Simulation summary

Task: estimate the r2SCAN result for SnLuSbO6 (space group No. 149).
Answer: bulk elastic modulus 187 GPa

Q: What does r2SCAN give for Mn12Ge5 (space group No. 155)?
A: The bulk elastic modulus is 72 GPa.

Q: What does r2SCAN give for Ti2HfC3 (space group No. 164)?
A: The bulk elastic modulus is 253 GPa.

Q: What does r2SCAN+U give for FeMg2NdO6 (space group No. 7)?
A: The bulk elastic modulus is 144 GPa.

Task: estimate the r2SCAN result for NbTi4C4 (space group No. 87).
Answer: bulk elastic modulus 222 GPa

Task: estimate the r2SCAN result for barium tetraborate (space group No. 62).
Answer: bulk elastic modulus 174 GPa

Task: estimate the r2SCAN result for copper(II) selenite (space group No. 2).
Answer: bulk elastic modulus 25 GPa

Task: estimate the r2SCAN result for La2Ge2Si (space group No. 12).
Answer: bulk elastic modulus 70 GPa

Q: What does r2SCAN give for CdIn4Sb4S (space group R3m)?
A: The bulk elastic modulus is 45 GPa.

Q: What does r2SCAN+rVV10 give for Ni2TaTe2 (space group No. 62)?
A: The bulk elastic modulus is 54 GPa.

Q: What does r2SCAN+U give for Er2Cu(SO4)2(SeO3)2 (space group P-1)?
A: The bulk elastic modulus is 47 GPa.

Task: estimate the r2SCAN result for ScGaO3 (space group P63cm).
Answer: bulk elastic modulus 198 GPa

Task: estimate the r2SCAN result for ScHBr2 (space group No. 71).
Answer: bulk elastic modulus 16 GPa

Task: estimate the r2SCAN result for TaSc4N5 (space group No. 71).
Answer: bulk elastic modulus 242 GPa

Q: What does r2SCAN give for AlFeMn7Ta3 (space group No. 156)?
A: The bulk elastic modulus is 133 GPa.

Task: estimate the r2SCAN+rVV10 result for InSiS3 (space group No. 87).
Answer: bulk elastic modulus 19 GPa

Q: What does r2SCAN give for strontium nitride chloride (space group No. 166)?
A: The bulk elastic modulus is 53 GPa.

Task: estimate the r2SCAN result for Zr4YO9 (space group No. 1).
Answer: bulk elastic modulus 191 GPa

Task: estimate the r2SCAN result for Si3As4 (space group No. 121).
Answer: bulk elastic modulus 61 GPa

Q: What does r2SCAN give for GaNi2Ge3 (space group No. 20)?
A: The bulk elastic modulus is 127 GPa.

Q: What does r2SCAN+rVV10 give for Sr2NO6H3 (space group No. 189)?
A: The bulk elastic modulus is 65 GPa.

Q: What does r2SCAN give for Co2FeMn (space group No. 225)?
A: The bulk elastic modulus is 203 GPa.

Task: estimate the r2SCAN result for Mg2Cd3TeS4 (space group Cmc21).
Answer: bulk elastic modulus 54 GPa

Task: estimate the r2SCAN result for AlLiK2H6 (space group No. 166).
Answer: bulk elastic modulus 28 GPa